Calculated properties

- Rb3AuSn4 (Pmmn): DFT (r2SCAN) mean electron mass 0.47 m_e
- C13H14N2O3S (P-1, no. 2): r²SCAN+rVV10 mean electron mass 4.50 m_e
- Cs3HoY2S6 (C2/m): r²SCAN+rVV10 mean electron mass 0.48 m_e
- half-Heusler TbPtSb: DFT (r2SCAN) mean electron mass 0.08 m_e
- Cs3KHg2Cl8 (P-3m1, no. 164): r²SCAN+rVV10 mean electron mass 0.66 m_e
- CaMn(HAsO4)2·2H2O (P-1, no. 2): r²SCAN+U+rVV10 mean electron mass 0.50 m_e
- RbOsTeO6 (P312): DFT (r2SCAN) mean electron mass 1.80 m_e
- thallium tellurite (P21/c, no. 14): r²SCAN+rVV10 mean electron mass 1.10 m_e
- Ba2PuTcO6 (Fm-3m, no. 225): DFT (r2SCAN) mean electron mass 47.00 m_e
- Sr2Zn3O5 (Immm, no. 71): DFT (r2SCAN) mean electron mass 0.34 m_e
- KTc2O2F9 (P2/c, no. 13): r²SCAN+rVV10 mean electron mass 13.00 m_e
- sulvanite-type copper tantalum sulfide: DFT (r2SCAN) mean electron mass 1.30 m_e
- (H3O)4(SO4)2·9H2O (Cm, no. 8): r²SCAN+rVV10 mean electron mass 0.55 m_e
- ZnBeTe2 (Pna21, no. 33): r²SCAN+rVV10 mean electron mass 0.47 m_e
- LaMg3Bi3 (R-3, no. 148): r²SCAN+rVV10 mean electron mass 0.58 m_e
- CdInBr2F (P21/m, no. 11): r²SCAN+rVV10 mean electron mass 0.46 m_e